Computed values

compound & space group & theory & remark & net spin moment [μ_B/atom] \\
\hline
ThTe4 & P4/nbm & r2SCANh & - & 0.0 \\
Hf2N2Te & I4/mmm & DFT-PBEsol & - & 0.0 \\
Al4NiCa2Si2 & I4/mmm & DFT-r2SCAN & - & 0.0 \\
strontium pyroantimonate & Fd-3m & DFT-PBEsol & - & 0.0 \\
Al2Cs3H3F6 & P63/mmc & r2SCAN+rVV10 & - & 0.0 \\
Hf2Dy2O7 pyrochlore & - & r2SCAN+rVV10 & 4f moments left out & 0.0 \\
AgB3O5 & P21212 & DFT-HSE06 & - & 0.0 \\
In2Pd6BH & Fm-3m & DFT-r2SCAN & - & 0.0 \\
Lu4GeC2 & R-3m & r2SCAN+D4 & the magnetic order is undecided & 0.1 \\
Na5AgGe2Se7 & C2/c & HSEsol & - & 0.0 \\
ordered Hf0.75Zr2.25O & R32 & DFT-r2SCAN & - & 0.0 \\
Bi4AgTe3 & R-3m & r2SCAN+D4 & - & 0.0 \\
Mg13Ti3O14 & Pm-3m & DFT-r2SCAN & - & 0.0 \\
double perovskite MgBa2TeO6 & - & DFT-r2SCAN & - & 0.0 \\
RhMoTe4 & Pmn21 & r2SCAN+D4 & the magnetic order is undecided & 0.2 \\
Zr8Sc4K3O8N8 & R3m & DFT-r2SCAN & - & 0.0 \\
Cs2GeSe3 & Cmce & r2SCAN+rVV10 & - & 0.0 \\
CuNi4Zr & F-43m & DFT-r2SCAN & - & 0.0 \\
Pt2NiCo & I4/mmm & DFT-r2SCAN & - & 0.9 \\
AuMg2I5 & C2/m & DFT-r2SCAN & - & 0.0 \\
HfBaTe3 & Pnma & r2SCAN+rVV10 & - & 0.0 \\
potassium dihydrogen vanadate & Fdd2 & DFT-r2SCAN & - & 0.0 \\
Al2Mg2Se5 & R-3m & r2SCAN+rVV10 & - & 0.0 \\
IrMo17S36 & Cm & HSE06+D3 & the magnetic order is undecided & 0.0 \\
Sc4Ge2C & I4/mmm & DFT-PBEsol & - & 0.0 \\
ZnRh2MnSb & I4/mmm & DFT-r2SCAN & - & 0.0 \\
dimanganese boride & P4/nmm & DFT-r2SCAN & - & 0.0 \\
bismuth germanate & I-43d & DFT-HSE06 & - & 0.0 \\
TbCrSi & P4/nmm & DFT-PBEsol & 4f moments left out & 0.0 \\
LiCu3Cd6Ga4S14 & C2 & DFT-r2SCAN & - & 0.0 \\
strontium sulfate & Cmcm & HSEsol & - & 0.0 \\
Ga2RhNiPa & P4/nmm & DFT-r2SCAN & the magnetic order is undecided & 0.1 \\